DFT results

crystal	symmetry	system	functional	remark	result
SiH4* → SiH3* + H* step on the (0001) facet of Ru precovered with 1.3 hfac per nm²	-	1.59 nm² cell, hfac: hexafluoroacetylacetonate	harmonic transition-state theory on RPBE//rev-vdW-DF2	no saddle, as the path falls straight to the products; may be too fast, as any rise to the separated fragments isn't counted; a reactant or product has no intact minimum	log10 of the reverse rate constant in s⁻¹ at 300 °C, per site at unit coverages 11.6
the aqueous cleavage of the Si-Si bond of SiF3-SiH2SiH3 (a cluster model of silicon) by HF2⁻	-	3 further explicit waters, etchant at 1 mol/L, associative path	PBE0-D3(BJ)/SMD//B3LYP-D4	this method missed its lab check	Gibbs free energy of activation ΔG‡ at 25 °C for the greatest climb from the reactants or any previously reached minimum 60.0 kJ mol⁻¹; log10 k (Eyring, per bond, k in s⁻¹, 25 °C, 1 M etchant) 2.3
shorted capacitor of tetragonal (P4mm) BaTiO3 (001) on SrO-ended SrRuO3(001) and under TiN(001)	-	17 cation planes thick, ending in TiO2, cubic perovskite SrRuO3 and rock-salt TiN strained to fit the film, abrupt single-domain model, polarized away from the top interface, reached by spontaneous reversal from the opposite polarity, planes counted from the interface that the polarization points away from	r²SCAN+rVV10	not checked against measurements; the top electrode is strained by up to 6.1%	LDOS at EF (cation plane 1) 0.19 per eV per cation; LDOS at EF (cation plane 2) 0.0023 per eV per cation; LDOS at EF (cation plane 3) 0.017 per eV per cation; LDOS at EF (cation plane 4) 0.00022 per eV per cation; LDOS at EF (cation plane 5) 0.0068 per eV per cation; LDOS at EF (cation plane 6) 8.4e-05 per eV per cation
baddeleyite-type HfO2	-	indium–hydrogen complex (In_Hf–H_i), charge -1, spin 1/2, about C1 symmetry, nucleus: Hf with 7 O at 2.05 to 2.23 Å, 3.35 Å from the atom with the most spin	DFT-HSE06	hardly checked against measurements for such a metal; this charge is never the stable one; the orbital term is left out, and may be large; the isotropic part lacks core polarization	¹⁷⁷Hf isotropic hyperfine parameter a_iso 18.0 MHz; ¹⁷⁷Hf dipolar HFC A_dip (A∥ = A_iso + 2A_dip) -0.89 MHz
α-cristobalite SiO2(101) with 2.4 OSiMe3 and 2.4 OH per nm²	-	O atom (in CH2O; bonded to C, and to Si of the surface; accepting an H bond from O) of reacted HCHO (turned into C2H5O (with CH3 from the slab, on Si)), coverage 0.61 per nm²	PBEsol ΔSCF on r²SCAN+rVV10 geometries	not checked against measurements; one of several forms of this termination; other products may be lower	O 1s BE shift (reference: O attached to C in HCHO vapor) -2.37 eV
Sb2Te3	-	Te PKA, tetradymite structure, recoil atom with 3 Sb bonds, 140-atom supercell at 0 K, r2SCAN+rVV10 equilibrium lattice, kicked along [0.68 -1 0.32 0.05], 28° off the nearest bond, line of flight 1.2 Å from the Te atom 4.1 Å ahead, one trajectory, recoil energy 18.8 eV	r²SCAN molecular dynamics	-	PE at 885 fs, referenced to the perfect lattice 7.21 eV
β-Si3N4(10-10) with 4.5 NH2 and 4.5 NH per nm², after replacing 3.0 NH2 per nm² by Cl	-	A = 1.32 nm² per surface cell	r²SCAN+rVV10	-	q_Si from Bader analysis before modification, averaged over surface Si that will bond to 1 added Cl 3.21 e; Q_Bader (mean, after modification) of surface Si bonded to 1 added Cl 3.17 e; dbb(Si–N), mean over intact back bonds, before modification, surface Si bonded to 1 added Cl 1.733 Å; post-modification average Si–N back-bond distance (unbroken bonds) at surface Si sites with 1 added Cl 1.720 Å
Mg atom occupying an Ti site in amorphous Ti38B25N37	-	sample mean, one value per site	PBEsol on r²SCAN geometries	not checked against measurements; a learned potential made the glass	formation energy of the substitutional atom, bulk Mg and Ti references 1.70 eV
zinc-blende GaAs	#216	sulfur–vacancy complex (S_As–V_As), net spin moment: 1 μB for charge +1, 0 μB for charge 0	r²SCAN + one-dimensional multiphonon theory with HSE06 coupling	one charge is never the lowest (negative U); one vibration describes it poorly; such values missed their lab check badly, and real capture can be far faster	σp(T = 300 K) for direct multiphonon capture of a hole at a defect of charge 0 7e-16 cm²
bixbyite In2O3	#206	gallium–molybdenum complex (Ga_In–Mo_In), charge +1, spin 1, on the In site with 6 O at a mean 2.18 Å and the In site with 6 O at a mean 2.19 Å, about C1 symmetry, nucleus: Mo with 6 O at 2.00 to 2.17 Å, part of the defect and with the most spin	DFT-HSE06	transition-metal guests' couplings missed their lab check; the orbital term is left out, and may be large	a_iso for molybdenum-95 84.1 MHz; molybdenum-95 axial hyperfine coupling b (A∥ = a + 2b) -10.3 MHz
reactant complex of the gas-phase abstraction Rh(EtCp)(chd) + F → Rh(cyclo[C(CHCH3)CHCHCHCH])(chd) + HF	-	doublet; chd: 1,3-cyclohexadiene	PW6B95-D3(BJ)//ωB97X-D3(BJ)	not checked against measurements	enthalpy change from the free reactants at 298 K -240.1 kJ mol⁻¹
a single Fe adatom at a close-packed step of V(110)	-	-	RPBE	the adatom is metastable, as it's lower once it enters or rearranges the surface; functionals disagree on its spin	E(step foot) − E(terrace) -0.505 eV
subsurface P interstitial in Pd(100)	-	1.6 P nm⁻², minimum-energy subsurface site no deeper than 2.15 Å	rev-vdW-DF2	this method missed its lab check on pure metals; a host atom moved far off its site; metastable, as a structure with a displaced host atom lies lower	ΔE_abs for PH3(g) → P(abs) + 3/2 H2(g) (negative if exothermic) -1.93 eV; E − E(P on surface) 1.02 eV
amorphous Ga2O3	-	Ga atom (bonded to 4 O at 1.83 to 1.88 Å) (the lower in coupling of 2 such), quenched structure 6, no defects	DFT-r2SCAN	such values missed their lab check; a learned potential made the glass	quadrupole interaction constant C_Q of the ⁷¹Ga nucleus 8.2 MHz; ηQ 0.47
substitutional C on an O site with added H near the amorphous HfO2/amorphous InGaZnO4 interface	-	distance from interface 1 into the amorphous InGaZnO4: 0.9 Å	DFT-r2SCAN	one site in one model; the passivant doesn't stay bonded at the defect; its depth differs with its charge; this method missed its lab check	bond length O-H (q = +7) 0.986 Å; ωe of the O-H stretch, charge state +7 3279 1/cm; anharmonic O-H stretch vibration wavenumber, q = +7 2968 1/cm; harmonic vibrational frequency of the O-D stretch, charge +7 2387 1/cm; O-D stretch frequency including anharmonicity, defect charge +7 2224 1/cm
the aqueous cleavage of the Si-O bond of Si(OH)3-OHf(OH)3 (a cluster model of a silicate of Hf) by water (helped by H3PO4)	-	3 further explicit waters, etchant at 1 mol/L, associative path	ωB97M-V/C-PCM//B3LYP-D4	this method missed its lab check; in ωB97M-V/SMD it lies below a neighboring minimum, so is no barrier from that side; includes the metal's uptake of water; the metal may hold too few waters; forms with a further bridge, which can be much lower, were left out	Gibbs free energy of the first transition state (Si-O bond formation and 2 H transfers) relative to the separated reactants at 25 °C -17.3 kJ mol⁻¹; ΔG(isolated reactants → transition state 2) for cleavage of the Si–O bond at 25 °C -11.9 kJ mol⁻¹